Simulation summary

Formula	Space group	Case	Method	Remark	Result
LaBiO2I2	-	point defect As_Bi in a sheet, on 1 of 4 sublattice sites	PBE+rVV10L	doubtful	electron affinity 4.24 eV
monoclinic AgAu3As4O12	#5	-	PBE+D4	-	electron band mass 0.73 m₀
monoclinic LaY3Ge2I4	#6	-	PBE+D3(BJ)	-	bulk modulus B0 26 GPa
rocksalt LaAs	#225	neutral point defect v_As, 54-atom host supercell	PBEsol	-	avg. 1NN radial relaxation around the defect (+ outward, − inward) 0.108 Å; maximum atomic displacement in the host lattice 0.108 Å